{"compound": "θ-Al2O3", "space_group": "C2/m", "system": "C on O's site next to a vacancy of O, in the lowest form on its migration path", "method": "PBEsol", "remark": "a rival form or path lies close; not checked against measurements", "P_min (q = -2, E_F at VBM), lowest principal value of the elastic dipole tensor P_ij (P > 0 for expansion) [eV]": 6.1, "intermediate principal double-force moment of the defect (elastic dipole, positive = expansive), charge -2, Fermi level at the top of the valence band [eV]": 7.9, "maximum eigenvalue of the elastic dipole tensor P_ij for q = -2 and E_F = E_VBM (positive = expansive) [eV]": 14.4}
{"compound": "diamond cubic Si", "system": "defect pair of an interstitial N atom and substitutional Bi, lowest-energy configuration for each charge state", "method": "r2SCAN", "P_min (q = +1, E_F at VBM), lowest principal value of the elastic dipole tensor P_ij (P > 0 for expansion) [eV]": 6.3, "intermediate principal double-force moment of the defect (elastic dipole, positive = expansive), charge +1, Fermi level at the top of the valence band [eV]": 13.0, "maximum eigenvalue of the elastic dipole tensor P_ij for q = +1 and E_F = E_VBM (positive = expansive) [eV]": 21.9}